First-principles data

We ran PBEsol on hexagonal WTiRh₆ in P6̄m2 and found that its single-crystal elastic constant C33 is 556.1 GPa, its single-crystal elastic constant C44 is 128.0 GPa, its Poisson's ratio (Voigt–Reuss–Hill average) is 0.278, its longitudinal sound velocity v_l (polycrystalline) is 6.214 km s⁻¹, its v_t (polycrystal) is 3.449 km s⁻¹ and its Debye temperature from elastic wave velocities is 477.0 K.